DFT results

Crystal	Symmetry	System	Method	Heat of solution of Re [eV]	Heat of solution of Re at saturation [eV]	Change of volume by one atom of Re [Å³]
rhombohedral MoTi4C5	R-3m, rhombohedral	dilute-limit Re incorporation	r2SCAN	0.35	0.48	-1.6
hexagonal TaB2	-	dilute-limit Re incorporation	r2SCAN	1.32	1.78	0.3
Ta2Nb3C4	C2/m	dilute Re solute	r2SCAN	1.23	1.57	-2.6